Computed values

Q: What does PBEsol ΔSCF on r2SCAN+rVV10 geometries give for a Cu atom (in C5H7CuO2; bonded to 2 O, and to 3 Rh of the surface) of the adsorbed product of the step Cu(acac)2 → Cu(acac)* + acac* on clean (111) surface of rhodium (adsorbate coverage of 1.01 per nm²) (remark: not checked against measurements; the product may have lower forms; less sure for a transition metal in a compound)?
A: The core-level Cu 2p3/2 binding-energy shift (relative to Cu bonded to 2 O and 2 C in gaseous Cu(hfac)(vtms), after adding the adsorbate-free surface's work function) is -2.82 eV.